Calculations on Tl5SbSe6 [C2/m] with r2SCAN+rVV10 yield a distance between the nearest antimony and selenium atoms of 2.88 Å and a distance between the nearest thallium and selenium atoms of 2.90 Å. With r²SCAN, we obtain for ThTeO5 [C2/c] a distance between the nearest tellurium and oxygen atoms of 1.87 Å and a distance between the nearest thorium and oxygen atoms of 2.22 Å. With r²SCAN, we obtain for Ba$_2$Cu$_3$AmO$_6$ [P4/mmm, tetragonal] a distance between the nearest copper and oxygen atoms of 1.80 Å, a distance between the nearest americium and oxygen atoms of 2.45 Å and a distance between the nearest barium and oxygen atoms of 2.79 Å. With r2SCAN+rVV10, we obtain for CHF2KO4S2 [P21/c] a distance between the nearest hydrogen and carbon atoms of 1.08 Å, a distance between the nearest sulfur and oxygen atoms of 1.43 Å, a distance between the nearest sulfur and fluorine atoms of 1.60 Å and a distance between the nearest potassium and fluorine atoms of 2.71 Å. With r²SCAN, we obtain for ScRhF6 [R-3] a distance between the nearest rhodium and fluorine atoms of 1.97 Å and a distance between the nearest scandium and fluorine atoms of 2.02 Å. With r²SCAN, we obtain for CaB$_2$O$_4$ [Cc, monoclinic] a distance between the nearest boron and oxygen atoms of 1.33 Å and a distance between the nearest calcium and oxygen atoms of 2.41 Å. With r²SCAN, we obtain for LaScZn [P4/nmm, tetragonal] a distance between the nearest scandium and zinc atoms of 2.78 Å and a distance between the nearest lanthanum and zinc atoms of 2.95 Å. With r2SCAN+U, we obtain for CaGa$_2$MoO$_6$ [C2/c, monoclinic] a distance between the nearest gallium and oxygen atoms of 1.82 Å, a distance between the nearest molybdenum and oxygen atoms of 1.97 Å and a distance between the nearest calcium and oxygen atoms of 2.27 Å. With r²SCAN, we obtain for Ir$_2$CrGa [P4/mmm, tetragonal] a distance between the nearest iridium and gallium atoms of 2.61 Å and a distance between the nearest iridium and chromium atoms of 2.65 Å. With r2SCAN+rVV10, we obtain for PmInSnBr$_6$ [P$\bar{3}$1c, trigonal] a distance between the nearest promethium and bromine atoms of 2.88 Å, a distance between the nearest tin and bromine atoms of 2.96 Å and a distance between the nearest indium and bromine atoms of 3.24 Å. With r2SCAN+U, we obtain for Sr$_3$CuMnO$_6$ [C2/c, monoclinic] a distance between the nearest manganese and oxygen atoms of 1.91 Å, a distance between the nearest copper and oxygen atoms of 1.99 Å and a distance between the nearest strontium and oxygen atoms of 2.45 Å. Calculations on CsPH [P1, triclinic] with r2SCAN+rVV10 yield a distance between the nearest phosphorus and hydrogen atoms of 1.45 Å and a distance between the nearest cesium and hydrogen atoms of 2.92 Å. With r²SCAN, we obtain for Na$_2$LiSc$_3$Se$_6$ [C2/m, monoclinic] a distance between the nearest scandium and selenium atoms of 2.71 Å, a distance between the nearest lithium and selenium atoms of 2.89 Å and a distance between the nearest sodium and selenium atoms of 2.93 Å. Calculations on NaLi$_4$Cu$_3$F$_{12}$ [Im$\bar{3}$, cubic] with r²SCAN yield a distance between the nearest copper and fluorine atoms of 1.85 Å, a distance between the nearest lithium and fluorine atoms of 1.99 Å and a distance between the nearest sodium and fluorine atoms of 2.65 Å. Calculations on Ce$_2$NiBi$_4$ [P$\bar{4}$m2, tetragonal] with r2SCAN+rVV10 yield a distance between the nearest nickel and bismuth atoms of 2.60 Å, a distance between the nearest cerium and nickel atoms of 3.13 Å and a nearest-neighbour spacing d(Bi–Bi) of 3.19 Å. With r2SCAN+U+rVV10, we obtain for NaMn2InCl6 [C2/c] a distance between the nearest manganese and chlorine atoms of 2.41 Å, a distance between the nearest sodium and chlorine atoms of 2.68 Å and a distance between the nearest indium and chlorine atoms of 2.81 Å.